Within r2SCAN molecular dynamics, one impact of a neutral 50 eV Ar atom on fluorine-terminated silicon (100) in the 2×1 reconstruction (one F at each end of every dimer) (75° off-normal incidence, trajectory 0.63 Å from F sitting 1.5 Å above the top and 1.83 Å from F sitting 1.5 Å above the top, 0 K substrate, depths referenced to the uppermost host atom, positive downward, negative above it) (remark: one trajectory, not a mean) is found to have a total kinetic energy of the slab atoms after 0.8 fs of 0.00 eV, a total kinetic energy of the slab atoms after 5 fs of 0.00 eV, a total kinetic energy of the slab atoms after 9.2 fs of 0.00 eV, a total kinetic energy of the slab atoms after 13.4 fs of 0.00 eV, a total kinetic energy of the slab atoms after 17.6 fs of 0.00 eV and a total kinetic energy of the slab atoms after 21.7 fs of 0.00 eV.